r2SCAN predicts that Ag (Fm-3m, No. 225) (pure shear stress on the (111) plane in the [1-10] direction) has a d_min(Ag–Ag) at peak stress (neighbor pairs of the unstrained lattice) of 2.83 Å and a length of the longest original Ag–Ag bond at the stress maximum of 3.08 Å.